With DFT (PBEsol), we obtain for a thin film exposing the (100) face of Ir3W (thickness ≈ 9 Å, indexed as {0001} in the underlying hexagonal cell, Co substituted for the outermost Ir) a density of states N(E) averaged over approximately EF ± 0.2 eV of 1.036 states/eV per atom, a degree of spin polarisation around EF of -34.42 % and a largest atomic spin magnetic moment of 1.319 μB. With HSE06 hybrid DFT, we obtain for a ScB4(100) slab in P4/mbm, #127 (thickness t = 10.4 Å) a work function Φ of 4.2 eV. Calculations on a neutral Zr interstitial in Sn2Zr2S7Se in Pm, #6 (24-atom supercell) with r2SCAN+rVV10 yield a calculated max. energy gap near EF of 0.273 eV and a calculated gap between the highest occupied and lowest unoccupied levels of 0.000 eV. Calculations on an ordered Mg0.75Zn0.25O(010) slab in Cm, #8 (thickness t = 4.9 Å) with rigid-ion Morse (force field) yield a surface energy γ of 1.3 J/m^2. Calculations on the (10-10) surface of MnCuGa in P63/mmc (10.6 Å film) with BEEF-vdW yield a density of states N(E) averaged over approximately EF ± 0.2 eV of 0.656 states/eV per atom, a degree of spin polarisation around EF of -44.33 % and a largest atomic spin magnetic moment of 3.468 μB. Calculations on a thin film exposing the (101) face of In3Sr2Ba (roughly 8 Å in thickness, corresponding to a {310} face of the cubic parent) with DFT (PBEsol) yield a unit-cell parameter a of 4.052 Å, a lattice parameter b of 12.88 Å, a mean nearest-neighbour distance of 3.348 Å and a thickness d from the bottommost to the topmost atom of 6.056 Å. With HSE06 hybrid DFT, we obtain for Zn substituting for Ge (4-fold site) in Ca2Pd4SnGe3 in C222 (1 in 9) a density of states N(E) averaged over approximately EF ± 0.4 eV of 0.381 states/eV per atom. Calculations on Sn3ZnPb4Se4Te4 in C2/m, #12 with r2SCAN meta-GGA yield a theoretical density of 7.126 g/cc, a mean nearest-neighbour distance of 2.987 Å, a unit-cell parameter a of 15.08 Å, a lattice parameter b of 8.890 Å, a unit-cell edge length c of 8.877 Å and a conventional unit cell angle β of 125.6 deg. With DFT (PBEsol), we obtain for a sheet of LaBrI2 a calculated max. energy gap near EF of 2.418 eV and a calculated gap between the highest occupied and lowest unoccupied levels of 2.418 eV. Calculations on neutral H in an interstitial position in NbHf4CN4 in R3m, #160 (30-site supercell, all Δμ = 0 relative to the elemental phases) with PET-OMat-S (machine-learned potential) yield a ΔEf of 1.4 eV. With r2SCAN+rVV10, we obtain for a Pd dopant on a Hf site in CdI2-type HfTe2 (site fraction 1/9) a density of states N(E) averaged over approximately EF ± 0.4 eV of 0.293 states/eV per atom. With DFT-LDA, we obtain for an AuO(110) slab in P21/c, #14 (thickness t = 10.9 Å) (remark: doubtful: it includes the strain energy of another functional's geometry) a surface energy γ of 1.2 J/m^2. Calculations on a S dopant on a Te site (6-fold site) in Nb3Te4 in P63/m, #176 (site fraction 1/16) with r2SCAN+D3(BJ) yield a substitution energy of -1.2 eV. With r2SCAN+SOC, we obtain for neutral Ag on the Au site (site 3 of 4) in In2AgAu9 in P4/mmm, #123 (24-site supercell, all Δμ = 0 relative to the elemental phases) (remark: doubtful: it includes the strain energy of another functional's geometry) a ΔEf of 0.0 eV. With HSE06 hybrid DFT, we obtain for a β-PtO2(110) slab in Pnnm, #58 (thickness t = 15.9 Å) (remark: doubtful: it includes the strain energy of another functional's geometry) a surface energy γ of 1.7 J/m^2. Calculations on a thin film exposing the (110) face of Pb3S2I2 (with a thickness of about 12 Å, orientation given in the ordered crystal's own axes) with HSE06 hybrid DFT yield a calculated band gap of 2.3 eV. Calculations on a neutral Ta-site vacancy (site 1 of 3) in FeMo4Ta5 in P4/mmm, #123 (40-atom supercell) with r2SCAN meta-GGA yield an average displacement of first-nearest-neighbor atoms away from the defect site of -0.040 Å and a maximum host-atom displacement of 0.043 Å. With MACE-MPA-0 (machine-learned potential), we obtain for ordered Bi2Te2.25S0.75 in Pm, #6 (remark: doubtful: it includes the strain energy of another functional's geometry) a heat of formation of -0.2 eV per atom. Calculations on neutral H in an interstitial position in Co3Rh3MoTa in P-6m2, #187 (24-atom supercell) with HSE06 hybrid DFT (remark: doubtful: the result may have an error that comes from the set-up or the analysis) yield a density of states N(E) averaged over approximately EF ± 0.4 eV of 0.344 states/eV per atom. With MACE-MPA-0 (machine-learned potential), we obtain for Ca3Y3P3TeS2 in Cm a Voigt–Reuss–Hill shear modulus of 42.34 GPa, an E_Hill of 103.3 GPa, a highest zone-center phonon frequency of the computed cell of 278.7 cm^-1, a ΔH_mix relative to CaYPTe (R3m) and CaYPS (R3m) of 22.32 meV atom⁻¹, a VRH Poisson's ratio of 0.220 and a longitudinal wave speed cL in a polycrystal of 5.601 km/s. Calculations on a PbY2Te4(001) slab in C2/m, #12 (thickness t = 20.4 Å) with BEEF-vdW (remark: doubtful: it includes the strain energy of another functional's geometry) yield a surface energy γ of 0.7 J/m^2. With vdW-DF-cx, we obtain for Zn substituting for Mg in MgAl2O4 in Cmcm (1 in 6) (remark: doubtful: it includes the strain energy of another functional's geometry) a substitution energy of 2.7 eV. With GW (G₀W₀@r2SCAN), we obtain for Al2S3 in C2/m a calculated band gap of 3.0 eV. When Al2S3 (P61) is measured, the band gap is 4.1 eV. Calculations on a neutral Cu vacancy (site 1 of 3) in CaCu12 in C2/m (26-atom cell) with vdW-DF yield a density of states N(E) averaged over approximately EF ± 0.4 eV of 0.300 states/eV per atom. Calculations on an isolated sheet of TlRuOCl4 in C2/m, #12 (1L) with PBEsol+DMFT yield a largest persistent d-electron local moment in the paramagnet of 0.107 μB, a largest instantaneous d-shell moment m_inst of 1.596 μB and a m*/m_band of 1.102. With HSE06 hybrid DFT, we obtain for Cd3Gd in P63/mmc, #194 a magnetic moment per atom of 1.9 μB/atom. Calculations on V3C2 in R-3c, #167 with DFT (PBEsol) yield a V/N of 10 Å³ per atom. Calculations on AgBaI3 in C2/m, #12 with r2SCAN0 yield a calculated max. energy gap near EF of 4.690 eV and a calculated gap between the highest occupied and lowest unoccupied levels of 4.690 eV. With SevenNet-0 (machine-learned potential), we obtain for Ta substituting for Ir in Nb3Ir in Pm-3n (1 in 8) a substitution energy of 1.2 eV. With DFT (PBEsol), we obtain for a neutral Co-on-Pt antisite in CrCoPt2 in P4/mmm (32-atom cell) (remark: doubtful) an average displacement of first-nearest-neighbor atoms away from the defect site of -0.050 Å and a maximum host-atom displacement of 0.058 Å. Calculations on a neutral Zn-site vacancy (12-fold site) in AlZn2Au2 in P2/c, #13 (30-atom supercell) with r2SCAN meta-GGA yield an average displacement of first-nearest-neighbor atoms away from the defect site of -0.051 Å and a maximum host-atom displacement of 0.112 Å. With vdW-DF-C09, we obtain for ordered Sr0.5Ca0.5O in I41/amd, #141 a heat of formation of -3.2 eV per atom.